{"compound": "InGaZnO4", "space_group": "P2/m", "system": "W on In's site next to a vacancy of In, Ga and Zn ordered in rows, charge +1, spin 1/2, on the In site with 6 O at a mean 2.19 Å and the In site with 6 O at a mean 2.19 Å, about C1 symmetry, nucleus: O with 1 Zn at 2.02 Å and 2 In at 2.22 to 2.23 Å, with the most spin", "method": "HSE06", "a_iso(¹⁷O) [MHz]": -50.4, "b(¹⁷O) in A∥ = a + 2b [MHz]": -133, "oxygen-17 quadrupole coupling constant (QCC) [MHz]": -14.6, "η_Q": 0.02, "integrated spin magnetization in the atom's Voronoi volume [electrons]": 0.929, "spin-up minus spin-down s occupation in the atom's PAW sphere [electrons]": 0.013}
{"compound": "Si₀.₅Ge₀.₅(100)-(2×1) slab with every dimer atom bonded to a single Cl", "system": "etch step (*Si)2GeCl2 + Cl2(g) → (*Si)GeCl3 + *SiCl (Cl2 breaking the Ge-Si back bond; once the site has reacted with 1 Cl2), at a site where one Ge atom starts bonded to Cl at 2.14, Cl at 2.24, Si at 2.37, Si at 2.46 Å, 1.22 nm² cell", "method": "r²SCAN+rVV10", "remark": "not checked against measurements; includes the strain of a crowded layer; one random arrangement of the alloy", "adsorption energy E_ads prior to reaction, with negative values for exothermic adsorption [eV]": -0.21, "E(product) − E(separated reactants) [eV]": -2.51}
{"compound": "bare RuAl(110)", "system": "surface Ru atom (bonded to 6 Al and 4 Ru, and to O of the adsorbate; 0.1 Å above the adsorbate-free surface's top heavy atom) beside intact adsorbed SiMe3(OMe), coverage 1.00 per nm²", "method": "PBEsol ΔSCF on r²SCAN+rVV10 geometries", "remark": "its lab check passed, but had no case like this; at best metastable, as a reacted form is lower", "ΔBE(Ru 3d5/2) vs. the substrate peak [eV]": 0.09}
{"compound": "low quartz (silicon dioxide)", "system": "Si-site Ge adjacent to H at an interstitial site, charge +1, C1 symmetry", "method": "r²SCAN", "d(H–O) at the defect (72-atom host supercell, 1 k-point) [angstrom]": 0.989, "hydrogen–oxygen contact distance to the closest acceptor in front of the defect's H (supercell of 72 sites, single-k-point sampling) [angstrom]": 2.125, "total spin magnetic moment [μB]": 0}